First-principles data

| formula | space group | system | theory | remark | result |
|---|---|---|---|---|---|
| Ag2 Cu1 Mg1 | I4̄m2 | neutral Ag antisite on the Mg site (Ag_Mg), 36-atom supercell, referenced to the pure elements | OFR2 | doubtful: it includes the strain energy of another functional's geometry | E_form 0.61 eV |
| Au2 Ge2 Rh2 S1 Se7 | Cm | - | PBEsol | - | ΔH_mix relative to AuRhGeS₄ (Imma) and AuRhGeSe₄ (Imma) 4.883 meV per atom |
| CaLa3Te4 | Cmmm | neutral Ca-on-La antisite (site 1 of 2), 32-atom cell | LDA | - | average DOS within approximately ±0.4 eV of the Fermi level 0.438 states/eV per atom |
| CsFeGaF6 | P312 | (11-20) surface, 8.1 Å film | HISS | - | net magnetic moment μ 0.44 μB per atom |
| La2 Pd2 Pt1 | Immm | - | r²SCAN+SOC | - | average DOS within approximately ±0.2 eV of the Fermi level 0.534 states/eV per atom |
| Ti2Ni-type Hf₂Rh | - | Ti incorporated on the Hf sublattice (Ti_Hf) (6-fold site), substitution level 1/16 | HSE06 | - | average DOS within approximately ±0.4 eV of the Fermi level 0.640 states/eV per atom |
| CdHg2S3 | Imm2 | (100) surface, 4.1 Å film | HSE06 | - | ionization potential 6.20 eV |
| Bi2 O10 Se3 | C2/c | In incorporated on the Bi sublattice (In_Bi), substitution level 1/4 | HSE06 | - | calculated largest gap near EF 4.593 eV; calculated E_gap (HOMO-LUMO) 4.593 eV |
| Al6 Co1 Ga2 | P6̄2m | (101̄0) surface plane, 5.9 Å thick layer | PBEsol+DMFT | - | largest screened d-shell local moment in the paramagnetic phase 0.103 μB; largest instantaneous d-electron local moment 1.306 μB; m*/m_band 1.074 |
| Al1 Ga1 Sc1 | Pnma | (100) surface plane, 9.9 Å thick layer | PBEsol | - | E_vac − EF 2.82 eV |
| B1 Cu1 Pd3 Sr1 | P6/mmm | - | r²SCAN+rVV10 | - | average DOS within approximately ±0.4 eV of the Fermi level 0.280 states/eV per atom |
| Sn1 Ti2 V1 | P4/mmm | (110) surface plane, 11.7 Å thick layer | PBEsol | - | average DOS within approximately ±0.2 eV of the Fermi level 1.152 states/eV per atom |
| Pd2NiSe4 | Imma | neutral Ni-on-Se antisite (next to 2 Ni and 2 Pd), 28-atom cell | PBEsol | - | average DOS within approximately ±0.4 eV of the Fermi level 0.564 states/eV per atom |
| A15 Nb₃Ir | - | vanadium incorporated on the Ir sublattice, substitution level 1/8 | r2SCAN | doubtful | ΔE_sub 1.82 eV |
| Ba1 P1 Pd1 | I4₁md | (100) surface plane, 6.6 Å thick layer | WC | - | average DOS within approximately ±0.2 eV of the Fermi level 0.798 states/eV per atom |
| GeBiTe3 | P-31m | - | rVV10 | - | volume per atom 34.9 Å³/atom |
| Pt2 Yb1 | Fd3̄m | Cu incorporated on the Pt sublattice (Cu_Pt), substitution level 1/16 | r2SCAN | - | lattice parameter a 7.597 Å; doped-site bond distance d_avg, averaged over the 6 nearest neighbours 2.609 Å; ΔV/V (per-atom volumes) -0.833 % |
| cubic indium germanate | - | W incorporated on the Ge sublattice (W_Ge), substitution level 1/8 | PBEsol | doubtful | net magnetic moment of the simulation cell (spin only) 0.445 μB |
| Ag1 Ca2 Cu2 | C2/c | (100) surface plane, 14.2 Å thick layer | HSE06 | - | average DOS within approximately ±0.2 eV of the Fermi level 0.404 states/eV per atom |
| D88 Zr₅Si₃ | - | Au incorporated on the Zr sublattice (Au_Zr) (8-fold site), substitution level 1/20 | HSE06 | - | average DOS within approximately ±0.4 eV of the Fermi level 0.408 states/eV per atom |
| Fe1 V11 | Immm | - | PBEsol | - | lowest zone-center optical phonon frequency (negative if imaginary) 145.2 1/cm |
| Ca3 Cu4 Si2 | C2/m | (010) surface plane, 8.0 Å thick layer | AM05 | - | E_vac − EF 3.23 eV |
| Ti2C | Pnma | - | r²SCAN+D3(BJ)-ATM | - | volume per atom 13.1 Å³/atom |
| ZrCu4Al8 | Immm | neutral Al vacancy (12-fold site), 26-atom cell | HSE06 | - | average DOS within approximately ±0.4 eV of the Fermi level 0.228 states/eV per atom |
| Ge2 Mn6 P1 | P6̄2m | (101̄0) surface plane, 10.9 Å thick layer | MACE-MPA-0 (machine-learned potential) | - | γ_surf 1.63 J m-2 |
| Nb2 Ni6 Ta5 | R3̄m | (101̄1) surface plane, 12.5 Å thick layer | HSE06 | - | E_vac − EF 4.28 eV |
| AgH3NBr | P21/m | (010) surface, 14.8 Å film | r²SCAN+D3(BJ)-ATM | - | electron affinity 2.64 eV |
| chalcopyrite cadmium germanium arsenide | - | Te incorporated on the Cd sublattice (Te_Cd), substitution level 1/8 | AM05 | doubtful: it includes the strain energy of another functional's geometry | ΔE_sub 1.71 eV |
| Ba1 Se1 Sr1 Te1 | R3m | - | PET-OMAD-S (machine-learned potential) | without LO-TO splitting | highest phonon wavenumber at q = 0 (without LO–TO splitting) 141 1/cm |
| Fe4 Ni5 | I4/mmm | (100) surface plane, 7.5 Å thick layer | HSE06 | - | calculated energy gap 0.00 eV |
| Cl1 Na1 O2 | C2/c | (100) surface plane, 8.7 Å thick layer | r²SCAN+rVV10 | - | γ_surf 0.35 J m-2 |
| Co1 Cs2 O4 Si1 | Cmc2₁ | - | MGGAC | - | highest spin moment of any atom 2.674 μB |